DFT results

compound; case; functional; remark; bond distance R(Si–O) [angstrom]; minimum bond distance r_min(Si–C) [angstrom]; longest Si–C bond [angstrom]; Si–C bond length to the adsorbate [angstrom]
a-SiO2 with 2.1 OSiMe3/nm² and 2.1 OH/nm²; "surface Si atom (bonded to O and 2 C, and to C of the adsorbate; 1.8 Å below the adsorbate-free surface's top heavy atom) beside reacted CO (turned into C2H3O (with CH3 from the slab, on Si)), surface coverage 0.69 nm⁻²"; r2SCAN+rVV10; "one small patch, and a learned potential made the glass; the surface is metastable, as it has a lower form; other products may be lower"; 1.65; 1.85; 1.86; 1.92